TaSi3C4 (space group P3m1), +1.6% uniaxial strain along [11-20] by PBEsol -> lattice constant c 21.07 Å, density 5.723 g/cm³, mean distance to the nearest neighbour 1.928 Å, shortest distance from Si to its first shell of neighbours 1.893 Å, longest distance from Si to its first shell of neighbours 1.925 Å, mean transverse strain -0.308 %